DFT results

NiScGa2S5 in P3m1 by r2SCAN+rVV10 → exfoliation energy 19.0 meV/Å²
NiNbF8 in C2/m by r2SCAN+U+rVV10 → exfoliation energy 17.8 meV/Å²
Tl2S in P63/mmc by r2SCAN+rVV10 → exfoliation energy 19.4 meV/Å², depth of a free layer's highest filled level below the vacuum's 5.03 eV, net moment of a free layer 0 μB per nm², calculated excess of a free layer's least direct gap over its band gap 0.00 eV, calculated excess of a free layer's band gap over the crystal's 2.03 eV
BiSiSe3 in R-3 by r2SCAN+rVV10 → exfoliation energy 15.9 meV/Å²